B19 IrW, (001) facet, 19.2 Å thick layer by r2SCAN+rVV10 (remark: doubtful: it includes the strain energy of another functional's geometry) => γ_surf 3.04 J m⁻²